First-principles data

Q: What does r2SCAN give for Ni<sub>4</sub>Sb<sub>3</sub>Se<sub>5</sub> (space group #146)?
A: The electrons per atom (filled shells, Se 4p) is 4.4 and the band centre from the Fermi level (filled shells, Se 4p) is -4.09 eV.

Task: estimate the r2SCAN+U result for Ca<sub>2</sub>CrNb<sub>2</sub>O<sub>8</sub> (space group #2).
Answer: electron mass (at 5° from a) 3.2 m_e, electron mass (at 16° from [01−1]) 13 m_e and electron mass (at 9° from [011]) 26 m_e

Task: estimate the r2SCAN result for VMn<sub>2</sub>B<sub>4</sub> (space group #71).
Answer: electrons per atom (filled shells, V 3d) 3.9, band centre from the Fermi level (filled shells, V 3d) -3.20 eV, electrons per atom (filled shells, Mn 3d) 5.8, band centre from the Fermi level (filled shells, Mn 3d) -2.76 eV, electrons per atom (filled shells, B 2p) 2.6 and band centre from the Fermi level (filled shells, B 2p) -5.62 eV

Q: What does r2SCAN give for Tb<sub>4</sub>RhCd (space group #216)?
A: The unscreened plasma energy of free electrons is 1.67 eV, the lowest plasmon is 12.15 eV, the sunlight absorbed by an opaque piece is 42 %, the daylight through a 10 nm film is 21 % and the mean interband ε2 from 800 to 2500 nm is 42.

Q: What does r2SCAN give for MnSb<sub>3</sub> (space group #62)?
A: The magnetisation is 0.39 T and the spin polarisation at Fermi level is 22 %.

Q: What does r2SCAN give for Y<sub>6</sub>SiSe<sub>5</sub> (space group #12)?
A: The elastic constant (C44) is 63.7 GPa, the elastic constant (C55) is 63.7 GPa, the elastic constant (C66) is 47.5 GPa, the elastic constant (C15) is -21.4 GPa, the elastic constant (C25) is 21.7 GPa and the elastic constant (C35) is 0.8 GPa.

Task: estimate the r2SCAN+rVV10 result for K<sub>2</sub>MnZr<sub>2</sub>Se<sub>6</sub> (space group #12).
Answer: largest spin moment within a sphere 4.41 μB

Q: What does r2SCAN + spin-orbit coupling give for RbInS2 (space group C2/c)?
A: The valence spin splitting is 0.00 meV, the valence spin splitting coefficient α is 0.00 eV Å, the conduction spin splitting is 0.00 meV and the conduction spin splitting coefficient α is 0.00 eV Å.

Q: What does r2SCAN+rVV10 give for C12H15NO4 (space group P-1)?
A: The electron mass (at 3° from c) is 8.8 m_e and the electron mass (at 5° from a) is 27 m_e.

Q: What does r2SCAN give for Zr<sub>2</sub>AgGe<sub>2</sub> (space group #127)?
A: The formation energy is -0.6 eV/atom.

Task: estimate the r2SCAN result for Ba3Mg4Au4 (space group I-43m).
Answer: absorption of a small sphere in water (400 to 700 nm) 38 μm²/μm³ and absorption of a small sphere in water (700 to 1350 nm) 5.6 μm²/μm³

Task: estimate the r2SCAN result for CsCu2H3 (space group Cmcm).
Answer: electron mass (along c) 0.42 m_e, electron mass (along a) 0.46 m_e and electron mass (along b) 1.1 m_e

Q: What does r2SCAN give for Mg<sub>6</sub>InBi (space group #123)?
A: The electrons per atom (filled shells, In 5s) is 1.7, the band centre from the Fermi level (filled shells, In 5s) is -5.70 eV, the electrons per atom (filled shells, In 5p) is 3.7, the band centre from the Fermi level (filled shells, In 5p) is -2.49 eV, the electrons per atom (filled shells, Bi 6s) is 1.9 and the band centre from the Fermi level (filled shells, Bi 6s) is -11.48 eV.

Q: What does r2SCAN give for Li<sub>3</sub>Zn<sub>2</sub>PtO<sub>6</sub> (space group #12)?
A: The nearest neighbours (Pt–O) is 1.99 Å, the nearest neighbours (Zn–O) is 2.10 Å and the nearest neighbours (Li–O) is 2.11 Å.

Task: estimate the r2SCAN result for LiNd<sub>4</sub>Ge<sub>4</sub> (space group #62) (remark: 4f levels left out).
Answer: calculated band gap 0.0 eV

Task: estimate the r2SCAN result for Ba<sub>2</sub>Ag<sub>5</sub>Al<sub>5</sub> (space group #38).
Answer: permittivity at 633 nm (ε1) -2.9 and permittivity at 633 nm (ε2) 24

Task: estimate the r2SCAN+rVV10 shifted to the HSE06 gap result for C<sub>7</sub>H<sub>4</sub>O<sub>3</sub>S (space group #14).
Answer: refractive index at 589 nm (at 25° from a) 1.56, refractive index at 589 nm (along b) 1.94 and refractive index at 589 nm (at 23° from c) 2.17

Task: estimate the r2SCAN result for La<sub>8</sub>RuRh<sub>3</sub> (space group #21).
Answer: mean Bader charge (La) 0.91 e, mean Bader charge (Ru) -1.82 e and mean Bader charge (Rh) -1.83 e

Task: estimate the r2SCAN+rVV10 result for K2PbGeBr6 (space group R3).
Answer: mean Bader charge (K) 0.86 e, mean Bader charge (Pb) 1.19 e, mean Bader charge (Ge) 1.03 e and mean Bader charge (Br) -0.66 e

Q: What does r2SCAN give for LaPd<sub>3</sub>B (space group #99)?
A: The quadrupole coupling size (B) is 0.599 MHz and the highest NQR line (B) is 0.300 MHz.

Q: What does r2SCAN give for Fe<sub>2</sub>Rh<sub>5</sub>Pt<sub>5</sub> (space group #12)?
A: The sizes of spin moments (with spin-orbit coupling, Fe) is 3.44 μB.

Task: estimate the r2SCAN+rVV10 result for 2H-TaS2 (space group P63/mmc).
Answer: hole mass (in the ab plane) 1.1 m_e and hole mass (along c) 4.6 m_e

Task: estimate the r2SCAN+rVV10 result for Al(SeH)Se (space group #28).
Answer: electrons per atom (filled shells, Al 3p) 1.6, electrons per atom (filled shells, H 1s) 0.7, band centre from the valence band top (filled shells, H 1s) -4.99 eV, electrons per atom (filled shells, Se 4p) 4.5 and band centre from the valence band top (filled shells, Se 4p) -2.36 eV

Q: What does r2SCAN+rVV10 give for Rb5I4Cl (space group Immm)?
A: The nearest neighbours (Rb–Cl) is 3.35 Å and the nearest neighbours (Rb–I) is 3.58 Å.

Q: What does r2SCAN+U give for LiY<sub>2</sub>CrO<sub>6</sub> (space group #14)?
A: The formation energy is -3.0 eV/atom.

Q: What does r2SCAN+rVV10 give for BaSrCuZn (space group #160)?
A: The bulk modulus is 20 GPa.

Q: What does r2SCAN give for Y<sub>6</sub>As<sub>5</sub>P (space group #12)?
A: The mean Bader charge (Y) is 1.84 e, the mean Bader charge (As) is -1.82 e and the mean Bader charge (P) is -1.90 e.

Q: What does r2SCAN give for Ta<sub>8</sub>W<sub>2</sub>Mo (space group #12)?
A: The states at the Fermi level per eV per atom of its element (Ta 5d) is 0.75, the states at the Fermi level per eV per atom of its element (W 5d) is 0.53 and the states at the Fermi level per eV per atom of its element (Mo 4d) is 0.56.

Q: What does r2SCAN give for Mn<sub>4</sub>ZnC<sub>2</sub>P (space group #187)?
A: The formation energy is -0.1 eV/atom.

Q: What does r2SCAN+rVV10 shifted to the HSE06 gap give for Rb<sub>3</sub>Nd<sub>2</sub>DySe<sub>6</sub> (space group #12)?
A: The refractive index at 589 nm (perpendicular to the ab plane) is 2.31, the refractive index at 589 nm (along b) is 2.48 and the refractive index at 589 nm (along a) is 2.48.

Q: What does r2SCAN give for Na<sub>4</sub>Ce<sub>3</sub>BiS<sub>8</sub> (space group #166)?
A: The calculated band gap is 0.9 eV.

Q: What does HSE06 give for Rb<sub>2</sub>NbSe<sub>2</sub>S (space group #12)?
A: The calculated band gap is 1.8 eV.